Calculated properties

compound; space group; case; method; mean Ag 3d5/2 core-electron binding energy (CEBE) neglecting final-state effects [eV]; site-to-site spread (max − min) of Ag 3d5/2 binding energies in the initial-state approximation [eV]
tetragonal BeCdAgBS4; I-4; element: Ag; r2SCAN, initial state alone; 366.55; 0.00